Relaxed structures from a DFT study of NiCp2 adsorbed on α-quartz SiO2(0001) with 9.7 geminal silanols per nm²

They can include metastable forms and reference structures, such as a clean host or a free molecule. Learned potentials proposed many of the starting structures, and made any amorphous part.

A slab (C10H38NiO84Si35, net moment 2 μB), relaxed in r2SCAN+rVV10 with the first 56 atoms held:
168
Lattice="12.8783 0 0 -6.4392 11.153 0 0 0 30" pbc="T T F"
O 4.898 0.035 5
H 0.004 0.703 5.009
O 0.299 1.628 5
H 8.283 2.296 5.009
O 8.578 3.221 5
H 3.683 3.89 5.009
O 3.978 4.815 5
H -0.916 5.483 5.009
O -0.621 6.408 5
H 7.363 7.076 5.009
O 7.658 8.001 5
H 2.764 8.669 5.009
O 3.058 9.595 5
H -1.836 10.263 5.009
H 6.634 0.006 5.192
H 2.035 1.599 5.192
H 10.314 3.192 5.192
H 5.714 4.786 5.192
H 1.115 6.379 5.192
H -3.485 7.972 5.192
H 4.794 9.565 5.192
O 7.541 0.274 5.441
O 2.942 1.867 5.441
O -1.658 3.46 5.441
O 6.621 5.053 5.441
O 2.022 6.647 5.441
O -2.578 8.24 5.441
O 5.701 9.833 5.441
Si 4.106 0.968 6.098
Si -0.493 2.562 6.098
Si 7.786 4.155 6.098
Si 3.187 5.748 6.098
Si -1.413 7.341 6.098
Si 6.866 8.935 6.098
Si 2.267 10.528 6.098
O 9.677 0.513 6.697
O 5.077 2.107 6.697
O 0.478 3.7 6.697
O 8.757 5.293 6.697
O 4.157 6.887 6.697
O -0.442 8.48 6.697
O -5.042 10.073 6.697
O -0.869 1.538 7.291
O 7.41 3.131 7.291
O 2.81 4.724 7.291
O -1.789 6.317 7.291
O 6.49 7.911 7.291
O 1.891 9.504 7.291
O -2.709 11.097 7.291
Si 10.744 0.739 7.89
Si 6.144 2.333 7.89
Si 1.545 3.926 7.89
Si -3.054 5.519 7.89
Si 5.224 7.113 7.89
Si 0.625 8.706 7.89
Si -3.974 10.299 7.89
O 6.613 0.91 8.484
O 2.016 2.504 8.478
O 10.291 4.101 8.492
O 5.702 5.696 8.49
O 1.117 7.282 8.462
O -3.505 8.88 8.492
O 4.781 10.479 8.499
O 10.058 1.582 9.093
O 5.472 3.172 9.097
O 0.855 4.754 9.089
O 9.145 6.354 9.097
O 4.545 7.952 9.091
O -0.052 9.533 9.098
O -4.655 11.132 9.095
Si 1.743 1.474 9.692
Si 10.022 3.073 9.71
Si 5.431 4.665 9.705
Si 0.816 6.255 9.67
Si -3.785 7.847 9.703
Si 4.508 9.441 9.708
Si -0.096 11.031 9.697
O -0.649 6.492 10.298
O 4.883 0.076 10.361
O 0.292 1.68 10.37
O 8.587 3.302 10.417
O 3.97 4.875 10.366
O 7.639 8.048 10.374
O 3.05 9.65 10.374
O 7.482 0.116 10.818
O 2.888 1.717 10.806
O -1.705 3.307 10.822
O 6.567 4.904 10.832
O 1.932 6.475 10.814
O -2.655 8.079 10.839
O 5.645 9.668 10.837
Si -1.33 7.398 11.448
Si 4.184 1.028 11.466
Si -0.41 2.617 11.485
Si 7.856 4.23 11.527
Si 3.247 5.815 11.465
Si 6.933 8.965 11.506
Si 2.341 10.586 11.486
O 4.281 6.949 11.947
O 9.851 0.525 11.994
O 5.267 2.112 11.958
O 0.66 3.711 11.991
O -0.268 8.494 11.965
O -4.867 10.044 12.031
O 8.904 5.326 12.079
O -1.718 6.506 12.736
O 3.726 0.215 12.784
O -0.86 1.784 12.794
O 7.386 3.386 12.823
O 2.82 4.982 12.787
O 6.472 8.113 12.799
O 1.885 9.754 12.794
Si 10.77 0.879 13.283
Si 6.146 2.451 13.28
Si 1.579 4.069 13.277
Si -2.967 5.656 13.304
Si 5.188 7.24 13.263
Si 0.632 8.848 13.269
Si -3.94 10.448 13.297
O 6.907 1.203 13.973
O 2.324 2.815 13.982
O -2.279 4.384 14.025
O 5.819 5.943 13.965
O 1.37 7.597 13.982
O -3.157 9.236 14.028
O 5.063 10.784 14.003
H 5.38 5.09 14.134
H 6.495 0.34 14.179
H 1.913 1.947 14.173
H 4.222 3.08 14.243
H 10.198 3.498 14.165
H 0.965 6.727 14.168
H -3.504 8.332 14.196
H 4.654 9.912 14.18
O 1.579 0.199 14.304
H 8.9 1.599 14.303
O 9.854 1.794 14.287
O 5.174 3.29 14.293
H -0.293 4.746 14.296
O 0.658 4.953 14.301
H 3.328 7.99 14.252
O 4.284 8.177 14.262
H -1.258 9.556 14.253
O -0.299 9.735 14.278
H -5.809 11.141 14.326
O -3.7 6.661 14.362
H 8.469 6.348 14.944
H 7.678 4.375 15.207
H 7.123 8.162 15.285
C 7.744 4.431 16.284
C 7.133 8.082 16.361
H 9.91 4.828 16.672
H 5.003 7.632 16.831
H 5.629 4.074 16.888
H -3.604 8.459 16.878
C 8.918 4.654 17.059
C 6.652 4.257 17.177
C 6.005 7.816 17.183
C -4.611 8.25 17.204
Ni 7.477 6.242 17.471
C 8.548 4.615 18.428
C 7.15 4.367 18.501
C 6.44 7.823 18.534
C 7.836 8.09 18.548
H 9.21 4.768 19.266
H 6.566 4.296 19.405
H 5.823 7.634 19.399
H -4.414 8.141 19.424

A slab (C10H38NiO84Si35, net moment 2 μB), relaxed in r2SCAN+rVV10 with the first 56 atoms held:
168
Lattice="12.8783 0 0 -6.4392 11.153 0 0 0 30" pbc="T T F"
O 4.898 0.035 5
H 0.004 0.703 5.009
O 0.299 1.628 5
H 8.283 2.296 5.009
O 8.578 3.221 5
H 3.683 3.89 5.009
O 3.978 4.815 5
H -0.916 5.483 5.009
O -0.621 6.408 5
H 7.363 7.076 5.009
O 7.658 8.001 5
H 2.764 8.669 5.009
O 3.058 9.595 5
H -1.836 10.263 5.009
H 6.634 0.006 5.192
H 2.035 1.599 5.192
H 10.314 3.192 5.192
H 5.714 4.786 5.192
H 1.115 6.379 5.192
H -3.485 7.972 5.192
H 4.794 9.565 5.192
O 7.541 0.274 5.441
O 2.942 1.867 5.441
O -1.658 3.46 5.441
O 6.621 5.053 5.441
O 2.022 6.647 5.441
O -2.578 8.24 5.441
O 5.701 9.833 5.441
Si 4.106 0.968 6.098
Si -0.493 2.562 6.098
Si 7.786 4.155 6.098
Si 3.187 5.748 6.098
Si -1.413 7.341 6.098
Si 6.866 8.935 6.098
Si 2.267 10.528 6.098
O 9.677 0.513 6.697
O 5.077 2.107 6.697
O 0.478 3.7 6.697
O 8.757 5.293 6.697
O 4.157 6.887 6.697
O -0.442 8.48 6.697
O -5.042 10.073 6.697
O -0.869 1.538 7.291
O 7.41 3.131 7.291
O 2.81 4.724 7.291
O -1.789 6.317 7.291
O 6.49 7.911 7.291
O 1.891 9.504 7.291
O -2.709 11.097 7.291
Si 10.744 0.739 7.89
Si 6.144 2.333 7.89
Si 1.545 3.926 7.89
Si -3.054 5.519 7.89
Si 5.224 7.113 7.89
Si 0.625 8.706 7.89
Si -3.974 10.299 7.89
O 6.617 0.913 8.486
O 2.017 2.507 8.487
O 10.3 4.098 8.481
O 5.696 5.692 8.483
O 1.097 7.287 8.487
O -3.502 8.879 8.487
O 4.778 10.472 8.483
O 10.065 1.573 9.095
O 5.467 3.167 9.097
O 0.866 4.764 9.095
O 9.148 6.353 9.097
O 4.543 7.946 9.095
O -0.052 9.542 9.096
O -4.652 11.135 9.095
Si 1.749 1.475 9.701
Si 10.027 3.068 9.694
Si 5.427 4.663 9.698
Si 0.829 6.257 9.702
Si -3.771 7.847 9.701
Si 4.504 9.441 9.696
Si -0.091 11.036 9.7
O 4.896 0.092 10.377
O 0.296 1.681 10.377
O 8.573 3.28 10.366
O 3.977 4.869 10.378
O -0.618 6.472 10.387
O 7.652 8.05 10.373
O 3.052 9.651 10.37
O 7.49 0.121 10.82
O 2.892 1.713 10.819
O -1.711 3.304 10.815
O 6.571 4.904 10.816
O 1.975 6.493 10.818
O -2.631 8.085 10.822
O 5.645 9.674 10.817
Si 4.186 1.027 11.489
Si -0.412 2.627 11.482
Si 7.872 4.224 11.476
Si 3.271 5.811 11.487
Si -1.332 7.411 11.495
Si 6.945 8.995 11.479
Si 2.349 10.591 11.483
O 9.861 0.532 11.985
O 5.255 2.119 12.005
O 0.655 3.728 11.979
O 8.943 5.316 11.981
O 4.341 6.903 11.994
O -0.273 8.512 12.009
O -4.865 10.094 11.974
O 3.731 0.191 12.795
O -0.861 1.803 12.799
O 7.425 3.394 12.788
O 2.82 4.981 12.8
O -1.782 6.577 12.805
O 6.5 8.172 12.798
O 1.906 9.759 12.796
Si 10.769 0.892 13.28
Si 6.182 2.486 13.282
Si 1.57 4.07 13.273
Si -3.031 5.667 13.282
Si 5.252 7.266 13.287
Si 0.655 8.862 13.294
Si -3.96 10.437 13.276
O 6.936 1.244 13.995
O 2.314 2.809 13.962
O -2.289 4.413 13.987
O 5.992 6.02 14.005
O 1.396 7.601 13.989
O -3.233 9.185 13.99
O 5.075 10.796 13.99
H 6.527 0.386 14.23
H 1.898 1.951 14.179
H 10.177 3.547 14.178
H 5.592 5.144 14.181
H 0.983 6.74 14.193
H -3.644 8.319 14.181
H 4.666 9.927 14.179
O 1.548 0.182 14.28
H 8.887 1.586 14.278
O 9.842 1.783 14.291
H 4.323 3.184 14.331
O 5.273 3.395 14.295
H -0.305 4.766 14.288
O 0.651 4.953 14.297
H 7.96 6.356 14.277
O 8.915 6.551 14.293
H 3.374 7.971 14.288
O 4.328 8.165 14.294
O -0.232 9.773 14.32
H -5.847 11.145 14.256
H -1.181 9.58 14.388
H 4.122 0.955 15.186
C 4.292 0.761 16.234
H 3.206 4.499 16.244
H 1.026 2.95 16.539
H 6.155 1.912 16.669
H -3.893 10.635 16.775
C 5.364 1.266 17.019
C -2.984 11.132 17.077
C 2.881 4.027 17.159
C 1.728 3.212 17.316
Ni 3.49 2.033 17.783
C 5.188 0.797 18.347
C 4.01 0.003 18.383
C 3.536 4.11 18.417
H 4.451 4.643 18.62
C 1.67 2.791 18.672
H 0.919 2.147 19.104
H 5.827 1.022 19.188
H -2.842 10.674 19.255
C 2.787 3.346 19.352
H 3.035 3.197 20.392

A slab (C10H38NiO84Si35, net moment 2 μB), relaxed in r2SCAN+rVV10 with the first 56 atoms held:
168
Lattice="12.8783 0 0 -6.4392 11.153 0 0 0 30" pbc="T T F"
O 4.898 0.035 5
H 0.004 0.703 5.009
O 0.299 1.628 5
H 8.283 2.296 5.009
O 8.578 3.221 5
H 3.683 3.89 5.009
O 3.978 4.815 5
H -0.916 5.483 5.009
O -0.621 6.408 5
H 7.363 7.076 5.009
O 7.658 8.001 5
H 2.764 8.669 5.009
O 3.058 9.595 5
H -1.836 10.263 5.009
H 6.634 0.006 5.192
H 2.035 1.599 5.192
H 10.314 3.192 5.192
H 5.714 4.786 5.192
H 1.115 6.379 5.192
H -3.485 7.972 5.192
H 4.794 9.565 5.192
O 7.541 0.274 5.441
O 2.942 1.867 5.441
O -1.658 3.46 5.441
O 6.621 5.053 5.441
O 2.022 6.647 5.441
O -2.578 8.24 5.441
O 5.701 9.833 5.441
Si 4.106 0.968 6.098
Si -0.493 2.562 6.098
Si 7.786 4.155 6.098
Si 3.187 5.748 6.098
Si -1.413 7.341 6.098
Si 6.866 8.935 6.098
Si 2.267 10.528 6.098
O 9.677 0.513 6.697
O 5.077 2.107 6.697
O 0.478 3.7 6.697
O 8.757 5.293 6.697
O 4.157 6.887 6.697
O -0.442 8.48 6.697
O -5.042 10.073 6.697
O -0.869 1.538 7.291
O 7.41 3.131 7.291
O 2.81 4.724 7.291
O -1.789 6.317 7.291
O 6.49 7.911 7.291
O 1.891 9.504 7.291
O -2.709 11.097 7.291
Si 10.744 0.739 7.89
Si 6.144 2.333 7.89
Si 1.545 3.926 7.89
Si -3.054 5.519 7.89
Si 5.224 7.113 7.89
Si 0.625 8.706 7.89
Si -3.974 10.299 7.89
O 6.618 0.912 8.483
O 2.018 2.506 8.483
O 10.297 4.099 8.485
O 5.696 5.693 8.487
O 1.096 7.284 8.482
O -3.5 8.879 8.484
O 4.778 10.474 8.488
O 10.064 1.577 9.095
O 5.467 3.167 9.096
O 0.862 4.759 9.094
O 9.148 6.354 9.097
O 4.546 7.949 9.094
O -0.053 9.54 9.096
O -4.651 11.133 9.097
Si 1.749 1.476 9.698
Si 10.027 3.071 9.701
Si 5.426 4.661 9.7
Si 0.821 6.254 9.695
Si -3.77 7.849 9.7
Si 4.509 9.442 9.702
Si -0.092 11.035 9.697
O 4.894 0.089 10.37
O 0.298 1.682 10.377
O 8.581 3.288 10.386
O 3.969 4.862 10.369
O -0.63 6.465 10.37
O 7.656 8.059 10.374
O 3.057 9.649 10.38
O 7.489 0.119 10.816
O 2.893 1.715 10.816
O -1.704 3.307 10.816
O 6.565 4.898 10.823
O 1.962 6.487 10.815
O -2.629 8.089 10.82
O 5.653 9.679 10.82
Si 4.192 1.034 11.479
Si -0.408 2.626 11.484
Si 7.866 4.226 11.495
Si 3.263 5.808 11.475
Si -1.331 7.405 11.484
Si 6.947 8.992 11.489
Si 2.348 10.593 11.485
O 9.855 0.539 11.985
O 5.265 2.125 11.983
O 0.663 3.719 11.989
O 8.922 5.329 12.01
O 4.332 6.908 11.965
O -0.258 8.498 11.987
O -4.863 10.082 12.008
O 3.741 0.207 12.793
O -0.858 1.798 12.798
O 7.417 3.389 12.804
O 2.821 4.987 12.796
O -1.776 6.573 12.796
O 6.491 8.151 12.791
O 1.898 9.768 12.801
Si 10.774 0.883 13.276
Si 6.171 2.477 13.283
Si 1.572 4.081 13.283
Si -3.027 5.676 13.294
Si 5.236 7.248 13.268
Si 0.648 8.859 13.283
Si -3.94 10.453 13.289
O 6.912 1.226 13.991
O 2.313 2.833 13.998
O -2.283 4.413 13.983
O 5.956 5.991 13.982
O 1.393 7.611 13.995
O -3.185 9.216 14.007
O 5.087 10.778 13.963
H 6.5 0.36 14.185
H 1.908 1.961 14.179
H 10.182 3.551 14.186
H 5.547 5.121 14.162
H 0.984 6.742 14.183
H 4.674 9.918 14.179
H 0.625 0.009 14.301
O 1.579 0.208 14.296
H 8.906 1.57 14.311
O 9.86 1.765 14.306
H 4.282 3.165 14.276
O 5.235 3.363 14.292
H -0.307 4.783 14.281
O 0.647 4.978 14.291
O 8.968 6.581 14.327
H 3.354 7.955 14.258
O 4.309 8.149 14.273
H -3.596 8.364 14.256
H -1.232 9.555 14.289
O -0.277 9.752 14.292
H 8.019 6.389 14.396
H 6.838 8.892 15.196
C 7.034 8.68 16.235
H 3.446 10.139 16.302
H 11.642 0.995 16.632
H 5.696 6.94 16.643
H -4.38 10.265 16.8
C 6.426 7.648 17.003
C -4.969 9.408 17.086
C 3.948 10.4 17.221
C 11.317 0.306 17.397
Ni 5.871 9.575 17.817
C 6.925 7.741 18.328
C -5.039 8.828 18.38
C 3.805 9.728 18.464
H 3.181 8.868 18.651
C 11.748 0.29 18.75
H -0.412 0.962 19.195
H 6.643 7.11 19.157
H -4.506 9.167 19.255
C 4.646 10.373 19.41
H 4.774 10.089 20.443

A slab (C10H38NiO84Si35, net moment 2 μB), relaxed in r2SCAN+rVV10 with the first 56 atoms held:
168
Lattice="12.8783 0 0 -6.4392 11.153 0 0 0 30" pbc="T T F"
O 4.898 0.035 5
H 0.004 0.703 5.009
O 0.299 1.628 5
H 8.283 2.296 5.009
O 8.578 3.221 5
H 3.683 3.89 5.009
O 3.978 4.815 5
H -0.916 5.483 5.009
O -0.621 6.408 5
H 7.363 7.076 5.009
O 7.658 8.001 5
H 2.764 8.669 5.009
O 3.058 9.595 5
H -1.836 10.263 5.009
H 6.634 0.006 5.192
H 2.035 1.599 5.192
H 10.314 3.192 5.192
H 5.714 4.786 5.192
H 1.115 6.379 5.192
H -3.485 7.972 5.192
H 4.794 9.565 5.192
O 7.541 0.274 5.441
O 2.942 1.867 5.441
O -1.658 3.46 5.441
O 6.621 5.053 5.441
O 2.022 6.647 5.441
O -2.578 8.24 5.441
O 5.701 9.833 5.441
Si 4.106 0.968 6.098
Si -0.493 2.562 6.098
Si 7.786 4.155 6.098
Si 3.187 5.748 6.098
Si -1.413 7.341 6.098
Si 6.866 8.935 6.098
Si 2.267 10.528 6.098
O 9.677 0.513 6.697
O 5.077 2.107 6.697
O 0.478 3.7 6.697
O 8.757 5.293 6.697
O 4.157 6.887 6.697
O -0.442 8.48 6.697
O -5.042 10.073 6.697
O -0.869 1.538 7.291
O 7.41 3.131 7.291
O 2.81 4.724 7.291
O -1.789 6.317 7.291
O 6.49 7.911 7.291
O 1.891 9.504 7.291
O -2.709 11.097 7.291
Si 10.744 0.739 7.89
Si 6.144 2.333 7.89
Si 1.545 3.926 7.89
Si -3.054 5.519 7.89
Si 5.224 7.113 7.89
Si 0.625 8.706 7.89
Si -3.974 10.299 7.89
O 6.62 0.92 8.499
O 2.014 2.504 8.484
O 10.295 4.096 8.477
O 5.69 5.695 8.492
O 1.103 7.29 8.49
O -3.482 8.875 8.461
O 4.774 10.474 8.494
O 10.063 1.572 9.095
O 5.459 3.176 9.093
O 0.874 4.766 9.097
O 9.136 6.347 9.09
O 4.545 7.948 9.097
O -0.054 9.545 9.091
O -4.651 11.126 9.098
Si 1.744 1.47 9.697
Si 10.023 3.068 9.691
Si 5.423 4.666 9.71
Si 0.834 6.259 9.706
Si -3.782 7.848 9.67
Si 4.495 9.44 9.705
Si -0.092 11.034 9.708
O 7.631 8.084 10.299
O 4.89 0.089 10.374
O 0.284 1.668 10.361
O 8.574 3.273 10.372
O 3.989 4.893 10.418
O -0.624 6.472 10.371
O 3.041 9.641 10.377
O 7.485 0.108 10.836
O 2.884 1.709 10.818
O -1.709 3.312 10.804
O 6.576 4.901 10.821
O 1.973 6.499 10.83
O -2.665 8.07 10.813
O 5.627 9.671 10.839
Si 6.952 8.99 11.449
Si 4.181 1.025 11.485
Si -0.414 2.623 11.464
Si 7.869 4.212 11.485
Si 3.259 5.823 11.527
Si -1.351 7.412 11.469
Si 2.334 10.56 11.507
O 9.849 0.489 12.029
O 5.253 2.117 11.994
O 0.671 3.706 11.955
O 8.938 5.306 11.992
O -0.323 8.55 11.954
O -4.865 10.086 11.966
O 4.31 6.917 12.079
O 6.565 8.096 12.736
O 3.727 0.193 12.795
O -0.873 1.812 12.783
O 7.419 3.378 12.795
O 2.787 4.981 12.823
O -1.779 6.577 12.788
O 1.873 9.71 12.802
Si 10.78 0.889 13.294
Si 6.17 2.472 13.283
Si 1.548 4.046 13.279
Si -3.02 5.663 13.278
Si 5.316 7.247 13.305
Si 0.59 8.837 13.267
Si -3.966 10.44 13.27
O 6.903 1.225 14.003
O 2.308 2.798 13.972
O -2.275 4.408 13.98
O 6 5.975 14.03
O 1.221 7.537 13.964
O -3.227 9.19 13.984
O 5.127 10.825 14.013
H 0.78 6.684 14.128
H 6.495 0.352 14.181
H 1.897 1.935 14.178
H 10.193 3.54 14.173
H -0.379 4.672 14.238
H 5.599 5.089 14.163
H -3.632 8.321 14.171
H 4.775 9.924 14.186
H -5.856 11.149 14.249
O 1.542 0.175 14.277
H 8.912 1.578 14.329
O 9.862 1.79 14.305
H 4.299 3.192 14.299
O 5.253 3.387 14.286
O 0.573 4.884 14.288
H 7.988 6.338 14.3
O 8.939 6.545 14.305
H -1.264 9.585 14.268
O -0.308 9.772 14.275
O 4.583 8.255 14.36
H 3.882 7.941 14.953
H 3.059 5.996 15.213
H 2.534 9.783 15.298
C 3.106 6.05 16.291
C 2.599 9.716 16.373
H 5.281 6.332 16.723
H 4.782 9.986 16.772
H 0.963 5.803 16.85
H 0.477 9.378 16.962
C 4.273 6.209 17.09
C 1.987 5.932 17.161
C 3.784 9.832 17.153
C 1.505 9.515 17.258
Ni 2.91 7.87 17.481
C 2.463 6.013 18.495
C 3.874 6.186 18.451
C 3.419 9.704 18.519
C 2.013 9.509 18.583
H 4.525 6.302 19.304
H 1.857 5.971 19.386
H 4.096 9.73 19.359
H 1.435 9.359 19.482

A slab (C10H38NiO84Si35, net moment 2 μB), relaxed in r2SCAN+rVV10 with the first 56 atoms held:
168
Lattice="12.8783 0 0 -6.4392 11.153 0 0 0 30" pbc="T T F"
O 4.898 0.035 5
H 0.004 0.703 5.009
O 0.299 1.628 5
H 8.283 2.296 5.009
O 8.578 3.221 5
H 3.683 3.89 5.009
O 3.978 4.815 5
H -0.916 5.483 5.009
O -0.621 6.408 5
H 7.363 7.076 5.009
O 7.658 8.001 5
H 2.764 8.669 5.009
O 3.058 9.595 5
H -1.836 10.263 5.009
H 6.634 0.006 5.192
H 2.035 1.599 5.192
H 10.314 3.192 5.192
H 5.714 4.786 5.192
H 1.115 6.379 5.192
H -3.485 7.972 5.192
H 4.794 9.565 5.192
O 7.541 0.274 5.441
O 2.942 1.867 5.441
O -1.658 3.46 5.441
O 6.621 5.053 5.441
O 2.022 6.647 5.441
O -2.578 8.24 5.441
O 5.701 9.833 5.441
Si 4.106 0.968 6.098
Si -0.493 2.562 6.098
Si 7.786 4.155 6.098
Si 3.187 5.748 6.098
Si -1.413 7.341 6.098
Si 6.866 8.935 6.098
Si 2.267 10.528 6.098
O 9.677 0.513 6.697
O 5.077 2.107 6.697
O 0.478 3.7 6.697
O 8.757 5.293 6.697
O 4.157 6.887 6.697
O -0.442 8.48 6.697
O -5.042 10.073 6.697
O -0.869 1.538 7.291
O 7.41 3.131 7.291
O 2.81 4.724 7.291
O -1.789 6.317 7.291
O 6.49 7.911 7.291
O 1.891 9.504 7.291
O -2.709 11.097 7.291
Si 10.744 0.739 7.89
Si 6.144 2.333 7.89
Si 1.545 3.926 7.89
Si -3.054 5.519 7.89
Si 5.224 7.113 7.89
Si 0.625 8.706 7.89
Si -3.974 10.299 7.89
O 6.613 0.914 8.493
O 2.021 2.513 8.499
O 10.293 4.097 8.484
O 5.695 5.691 8.478
O 1.091 7.288 8.492
O -3.497 8.883 8.489
O 4.797 10.469 8.462
O 10.067 1.567 9.098
O 5.463 3.166 9.095
O 0.86 4.769 9.093
O 9.153 6.358 9.097
O 4.535 7.941 9.089
O -0.054 9.541 9.097
O -4.653 11.138 9.091
Si 1.749 1.474 9.708
Si 10.023 3.064 9.697
Si 5.423 4.662 9.692
Si 0.824 6.259 9.71
Si -3.766 7.852 9.705
Si 4.497 9.442 9.671
Si -0.105 11.033 9.704
O 3.032 9.678 10.301
O 4.881 0.081 10.377
O 0.292 1.682 10.375
O 8.564 3.262 10.363
O 3.974 4.867 10.372
O -0.612 6.486 10.418
O 7.653 8.063 10.368
O 7.466 0.113 10.838
O 2.887 1.702 10.835
O -1.714 3.303 10.817
O 6.57 4.905 10.805
O 1.976 6.494 10.822
O -2.628 8.092 10.83
O 5.614 9.662 10.814
Si 2.351 10.585 11.45
Si 4.175 1 11.506
Si -0.418 2.619 11.486
Si 7.864 4.216 11.466
Si 3.27 5.805 11.485
Si -1.341 7.417 11.526
Si 6.928 9.003 11.467
O 9.852 0.528 11.966
O 5.252 2.08 12.03
O 0.653 3.712 11.994
O 8.948 5.301 11.958
O 4.339 6.899 11.992
O -4.919 10.139 11.95
O -0.291 8.511 12.077
O 1.962 9.694 12.738
O 3.713 0.149 12.801
O -0.873 1.788 12.795
O 7.406 3.404 12.784
O 2.82 4.972 12.795
O -1.812 6.574 12.823
O 6.5 8.17 12.788
Si 10.752 0.882 13.27
Si 6.18 2.482 13.296
Si 1.571 4.066 13.284
Si -3.051 5.639 13.28
Si 5.259 7.257 13.278
Si 0.713 8.842 13.304
Si -4.01 10.429 13.265
O 6.963 1.268 14.023
O 2.304 2.818 14.003
O -2.29 4.391 13.972
O 6.004 6.003 13.981
O 1.402 7.571 14.025
O -3.376 9.131 13.964
O 5.052 10.784 13.982
H -3.816 8.28 14.135
H 6.612 0.366 14.193
H 1.895 1.946 14.18
H 10.177 3.528 14.179
H 5.593 5.135 14.173
H 7.902 6.268 14.242
H 1.001 6.686 14.165
H 4.646 9.915 14.17
H 0.571 0.025 14.257
O 1.528 0.21 14.268
H 8.862 1.59 14.253
O 9.822 1.769 14.279
H 4.31 3.174 14.326
O 5.26 3.385 14.304
H -0.299 4.786 14.303
O 0.655 4.982 14.287
O 8.855 6.477 14.293
H 3.387 7.934 14.297
O 4.338 8.14 14.303
O -0.025 9.847 14.36
H -0.739 9.534 14.936
H -1.519 7.566 15.21
H 4.364 0.198 15.3
C -1.453 7.618 16.287
C 4.389 0.117 16.376
H 0.715 8 16.677
H 6.54 0.477 16.863
H -3.571 7.273 16.888
H -4.177 10.836 16.875
C -0.278 7.83 17.063
C 5.536 0.276 17.203
C -2.547 7.447 17.179
C -3.169 11.012 17.214
Ni -1.706 9.427 17.48
C -0.649 7.789 18.432
C -2.049 7.55 18.503
C 5.123 0.118 18.552
C -2.714 11.014 18.558
H 0.013 7.934 19.271
H 5.764 0.163 19.419
H -2.635 7.481 19.407
H -3.32 10.83 19.432
